DFT results

We ran AM05 on Sn7Si5 (Cm) and found that its N(E) within ~0.4 eV of E_F is 0.082 states/eV per atom.
When CNZr₂ (P4/mmm, No. 123) is calculated with LDA, the volume is 12.0 Å³ per atom.
We ran GGA-PBE on O₃TiV (R3̄, No. 148) (+1% equibiaxial strain in (0001)) (remark: not the ground state) and found that its volume is 10.4 Å³ per atom.
We ran MACE-MPA-0 (machine-learned potential) on BiO₆Pb₂Ta (I4/m, No. 87) and found that its formation energy per atom is -1.87 eV atom⁻¹.
We ran GGA-PBE on B1 SrTe (uniaxially strained by +1.2% along [001]) (remark: without LO-TO splitting) and found that its maximum zone-center phonon frequency (no LO-TO splitting) is 113 cm-1.
When Mn2PCl (P3m1) (spins ferromagnetic) is calculated with GGA-PBE, the magnetization M is 1.56 Bohr magnetons per atom.
When As₂Cu₄FeO₁₀ (P1̄, No. 2) is calculated with PBE+U, the calculated E_g sampled on the k-grid (possibly larger than the full-zone gap, set to 0 when less than 0.1 eV) is 0.00 eV.
When LiAc4HgGe2 (R-3m) (+3% uniaxial strain along [0001], other dimensions held) is calculated with r²SCAN, the N(E) within ~0.2 eV of E_F is 0.885 states/eV per atom.